Computed values

r2SCAN with hybrid band edges gives the a-Nb0.5Zr0.5O1.64N0.41/4H-SiC interface (remark: a learned potential made the glass; this method failed a lab check: barrier for electrons) an electron barrier of -0.601 eV.
r2SCAN+rVV10 with HSE06 band edges predicts that Fm-3m PtIn2(110) on Cc Cu2SiS3(010) (remark: this method failed a lab check: a barrier's change between two metals on one substrate) has an electron barrier of 1.44 eV and a hole barrier of 1.07 eV.
r2SCAN+rVV10 with HSE06 band edges predicts that trigonal PtSe2 (0001)/c-BN (110) (remark: this method failed a lab check: a barrier's change between two metals on one substrate) has an electron barrier of 2.67 eV and a hole barrier of 3.12 eV.
r2SCAN+rVV10 with HSE06 band edges gives orthorhombic IrGe (001)/cubic GaP (100) (remark: this method failed a lab check: a barrier's change between two metals on one substrate) an electron barrier of 1.37 eV and a hole barrier of 0.844 eV.
r²SCAN predicts that HfNi2Al5 (I4/mmm) has a work of adhesion to Mg(0001) by r2SCAN of 1.75 J/m², an energy of the interface with Mg(0001) by r2SCAN of 0.61 J/m² and a wetting ratio with Mg(0001) by r2SCAN of 1.429.
r2SCAN+rVV10 with HSE06 band edges gives a monoclinic ZnWO4 (110)/rhombohedral CsGeI3 (11-20) heterostructure a valence offset (film less substrate) of -3.54 eV and a conduction offset (film less substrate) of -0.258 eV.
r²SCAN predicts that C49-TiSi2 on GaP(001) has an interface energy of 0.274 J/m².
a dielectric-dependent hybrid with spin–orbit coupling predicts that the β-(In0.125Ga0.875)2O3/β-Ga2O3 heterojunction, coherently strained to (001)-oriented β-AlIn0.25Ga0.75O3 has an electron barrier from the first layer into the second of 0.189 eV, a calculated first layer's gap of 4.90 eV and a calculated second layer's gap of 5.10 eV.
r2SCAN+U predicts that double perovskite Ba2NiMoO6 has an energy of formation of -2.49 eV/atom.
r²SCAN gives NbRe on amorphous ZrO2 (remark: a learned potential made the glass; this method failed a lab check: effective work function on HfO₂) an effective work function of 3.96 eV.
r2SCAN+rVV10 with HSE06 band edges predicts that Fd-3m ZnRh2O4(110) on Fm-3m BaF2(110) has a valence offset (film less substrate) of 4.10 eV and a conduction offset (film less substrate) of -1.80 eV.
r2SCAN+rVV10 with HSE06 band edges gives a mullite-type Bi2Al4O9 (100)/orthorhombic Bi2GeO5 (100) heterostructure, fit 2 a valence offset (film less substrate) of 0.832 eV and a conduction offset (film less substrate) of 1.16 eV.
r2SCAN+rVV10 with HSE06 band edges predicts that a tetragonal Ca2ZnN2 (110)/cubic Si (111) heterostructure has a valence offset (film less substrate) of -0.531 eV and a conduction offset (film less substrate) of -0.0482 eV.
r2SCAN+rVV10 predicts that fergusonite GdNbO4 (110)/α-BiTaO4 (100) has a work of separation of 1.37 J/m², a shortest distance across of 2.33 Å and an interface dipole of -0.982 eV.
r2SCAN+rVV10 predicts that fcc Ag (110)/perovskite LaRhO3 (100), fit 2 has a shortest distance across of 2.14 Å and an interface dipole of -0.110 eV.
r2SCAN+rVV10 with HSE06 band edges gives an orthorhombic Sr3As4 (010)/cubic AlAs (110) heterostructure a valence offset (film less substrate) of 0.586 eV and a conduction offset (film less substrate) of -0.263 eV.